crystal; space group; case; method; remark; result
Cs3LuCl3Br3; R3m, No. 160; -; PBEsol; -; volume 41.6 Å³/atom
C15 ThRu2; -; +2% (001) biaxial strain, out-of-plane dimension fixed; PBEsol; without LO-TO splitting; top optical phonon 225 cm-1
Pt2Si3; P6_3/mmc, No. 194; (0001) plane strained biaxially by -2.25%; MACE-MPA-0 (machine-learned potential); without LO-TO splitting; top optical phonon 348 cm-1
Pb2TiRuO6; P4/mmm, No. 123; -; PET-OMat-S (machine-learned potential); -; bulk modulus 167 GPa